First-principles data

When orthorhombic Li2CuSiP in Pmm2 is calculated with r2SCAN meta-GGA, the E_f is 0.06 eV/atom.